Sn4GeSi4C3 (Cm) was studied in MACE-MPA-0 (machine-learned potential) (remark: doubtful: it relaxed to a cell whose proportions differ from the given one's by over 8%), where its shear modulus (Hill average) equals 27.83 GPa, its Young's modulus (Hill average) equals 74.26 GPa, its highest zone-centre vibration of the computed cell equals 596.5 cm⁻¹ and its energy of mixing from Ge5Si4C3 and Sn5Si4C3 in the Cm structure equals -5.737 meV/atom.
Co2SbAsS2 (P21) was studied in PET-OMat-S+D3(BJ) (machine-learned potential), where its shear modulus (Hill average) equals 89.39 GPa, its Young's modulus (Hill average) equals 220.7 GPa, its highest zone-centre vibration of the computed cell equals 381.9 cm⁻¹, its energy of mixing from CoSbS and CoAsS in the P213 structure equals 26.07 meV/atom, its Poisson's ratio (Hill average) equals 0.235 and its longitudinal speed of sound in a polycrystal equals 6.079 km/s.
Sn2GeSeTe2 (Cm) was studied in PET-MAD-S 1.6 (machine-learned potential), where its shear modulus (Hill average) equals 17.46 GPa and its Young's modulus (Hill average) equals 42.97 GPa.
SnSi5Ge3C3 (Pm) was studied in PET-MAD-S 1.6 (machine-learned potential), where its shear modulus (Hill average) equals 62.77 GPa, its Young's modulus (Hill average) equals 156.9 GPa and its highest zone-centre vibration of the computed cell equals 789.4 cm⁻¹.
ordered CdSe0.5S0.5 (Cm) was studied in GGA-PBEsol, where its shear modulus (Hill average) equals 16.09 GPa, its Young's modulus (Hill average) equals 44.07 GPa, its energy of mixing from CdSe and CdS in the P63mc structure equals 2.726 meV/atom, its Poisson's ratio (Hill average) equals 0.370, its longitudinal speed of sound in a polycrystal equals 3.834 km/s and its transverse speed of sound in a polycrystal equals 1.744 km/s.
Sc4HfZrO10 (Amm2) was studied in SevenNet-0 (machine-learned potential), where its shear modulus (Hill average) equals 58.25 GPa, its Young's modulus (Hill average) equals 154.8 GPa, its highest zone-centre vibration of the computed cell equals 729.1 cm⁻¹, its Poisson's ratio (Hill average) equals 0.329, its longitudinal speed of sound in a polycrystal equals 7.075 km/s and its transverse speed of sound in a polycrystal equals 3.570 km/s.
Within rigid-ion Morse (force field), Co2CrFe3O8 (R-3m) (remark: not the ground state) is found to have a shear modulus (Hill average) of 72.32 GPa, a Young's modulus (Hill average) of 191.2 GPa, a highest zone-centre vibration of the computed cell of 831.9 cm⁻¹, an energy of mixing from CoFe2O4 and CoCr2O4 in the Fd-3m structure of 0.496 meV/atom, a Poisson's ratio (Hill average) of 0.322 and a longitudinal speed of sound in a polycrystal of 7.190 km/s.
Ta2Nb2CN3 (Cmm2) was studied in PET-OMAD-S (machine-learned potential), where its shear modulus (Hill average) equals 189.0 GPa, its Young's modulus (Hill average) equals 468.0 GPa, its highest zone-centre vibration of the computed cell equals 633.0 cm⁻¹ and its energy of mixing from TaNbN2 and TaNbC2 in the Pmm2 structure equals -46.43 meV/atom.
matteuccite (NaH3SO5) was studied in MACE-MPA-0 (machine-learned potential), where its shear modulus (Hill average) equals 10.87 GPa, its Young's modulus (Hill average) equals 28.01 GPa, its Poisson's ratio (Hill average) equals 0.289, its longitudinal speed of sound in a polycrystal equals 4.285 km/s, its transverse speed of sound in a polycrystal equals 2.335 km/s and its elastic Debye temperature equals 343.5 K.
Hg4Te3S (P-43m) was studied in GGA-PBEsol, where its shear modulus (Hill average) equals 11.41 GPa, its Young's modulus (Hill average) equals 31.59 GPa, its highest zone-centre vibration of the computed cell equals 217.5 cm⁻¹, its energy of mixing from HgTe and HgS in the F-43m structure equals 22.43 meV/atom, its Poisson's ratio (Hill average) equals 0.384 and its longitudinal speed of sound in a polycrystal equals 2.775 km/s.
Within MACE-MPA-0 (machine-learned potential), Sn3Si11C2 (Cm) is found to have a shear modulus (Hill average) of 28.38 GPa, a Young's modulus (Hill average) of 74.41 GPa and a highest zone-centre vibration of the computed cell of 585.9 cm⁻¹.
SnSi7Ge7C (R3m) was studied in MACE-MPA-0 (machine-learned potential), where its shear modulus (Hill average) equals 31.87 GPa, its Young's modulus (Hill average) equals 82.15 GPa, its highest zone-centre vibration of the computed cell equals 436.6 cm⁻¹, its energy of mixing from SnSi7Ge8 and SnSi7C8 in the I-4m2 structure equals 108.6 meV/atom, its Poisson's ratio (Hill average) equals 0.289 and its Vickers hardness (empirical estimate) equals 4.812 GPa.